Formula & Symmetry & Method & Remark & Pugh's ratio B/G & Longitudinal acoustic velocity [km s⁻¹] & Transverse sound velocity [km s⁻¹] & Average acoustic velocity [km s⁻¹] & Characteristic Debye temperature Θ [K] & Glass limit of κ$_{lat}$ [W m⁻¹ K⁻¹] \\
\hline
tetragonal BaCa$_{2}$MgPt & P4/mmm, #123 & DFT (r2SCAN) & metallic, and in good metals electrons carry most of the heat & 1.88 & 3.59 & 2.00 & 2.23 & 205 & 0.40 \\